{"compound": "amorphous InGaZnO4 (cooled at 270 K/ps)", "system": "nearest metal to an H on metal at an O vacancy holding one H (charge -1; with two electrons trapped on metals)", "method": "LAK ΔSCF on r²SCAN geometries", "remark": "not checked against measurements; a learned potential made the glass; most sites may ionize in a larger cell; most sites include a lasting rearrangement of the glass; most sites are probably less stable than at charge +1", "dispersion (1 s.d.) of zinc 2p core-level shifts among the 7 such sites occupied by zinc [eV]": 0.23}
{"compound": "a-In–Ga–Zn–O with cation ratio In:Ga:Zn = 3:1:1", "system": "metal atom (of those within 4 Å) whose 1s level changes most at an O vacancy (charge +2)", "method": "LAK ΔSCF on r²SCAN geometries", "remark": "not checked against measurements; a learned potential made the glass; some sites include a lasting rearrangement of the glass", "dispersion (1 s.d.) of zinc 2p core-level shifts among the 5 such sites occupied by zinc [eV]": 0.22}
{"compound": "amorphous In-Ga-Zn oxide (In:Ga:Zn = 4:2:3)", "system": "nearest metal to an H on metal at an O vacancy holding one H (charge -1; with two electrons trapped on metals)", "method": "HSE06 ΔSCF on r²SCAN geometries", "remark": "not checked against measurements; a learned potential made the glass; most sites may ionize in a larger cell; most sites are probably less stable than at charge +1", "dispersion (1 s.d.) of zinc 2p core-level shifts among the 5 such sites occupied by zinc [eV]": 0.23}
{"compound": "amorphous In-Zn oxide (In:Zn = 1:3)", "system": "metal atom (of those within 4 Å) whose 1s level changes most at interstitial H (charge +1)", "method": "LAK ΔSCF on r²SCAN geometries", "remark": "not checked against measurements; a learned potential made the glass; some sites include a lasting rearrangement of the glass", "dispersion (1 s.d.) of zinc 2p core-level shifts among the 15 such sites occupied by zinc [eV]": 0.34}
{"compound": "a-In–Ga–Zn–O with cation ratio In:Ga:Zn = 2:1:2", "system": "metal atom (of those within 4 Å) whose 1s level changes most at interstitial H (charge +1)", "method": "HSE06 ΔSCF on r²SCAN geometries", "remark": "not checked against measurements; a learned potential made the glass; some sites aren't minima in HSE06; some sites include a lasting rearrangement of the glass", "dispersion (1 s.d.) of zinc 2p core-level shifts among the 7 such sites occupied by zinc [eV]": 0.24}